DFT results

When a Zn atom (neighbours O at 1.93, 1.93 and 2.03 Å; H at 1.60 Å; nearest metal Zn at 2.62 Å; 1.6 Å from the defect) at an O vacancy holding one H (charge +1; as H on metal; the missing O was bonded to 2 In and 2 Zn; nearest metals Zn at 1.8 Å, Zn at 2.3 Å, In at 2.5 Å, In at 2.6 Å and Zn at 2.8 Å) in indium zinc oxide (amorphous, 1 In per 3 Zn) is calculated with LAK on r2SCAN geometries (remark: such values missed their lab check; a learned potential made the glass), the quadrupole coupling C_Q of ⁶⁷Zn is 15.6 MHz and the field-gradient asymmetry η is 0.79.